We ran EAM (force field) on NiPtFe₂ in Pmmm, #47 and found that its lowest optical phonon at the zone centre (negative if imaginary) is 92.75 cm⁻¹.

We ran DFT (PBEsol) on the (11-20) surface of Si2GeSn in R3m (8.2 Å film, hydrogen-capped) and found that its ionization energy is 4.56 eV.